{"compound": "EuCl2", "space_group": "Pnma", "system": "neutral Cl vacancy (3-fold site), 24-atom cell, Eu-rich", "method": "N12", "remark": "doubtful: it includes the strain energy of another functional's geometry", "formation energy [eV]": 0.87}